Calculated properties

r2SCAN predicts that Ca2Pb3Sb3 (space group P-4m2) (remark: doubtful: it includes the strain energy of another functional's geometry) has a ΔEf of -0.4 eV atom⁻¹.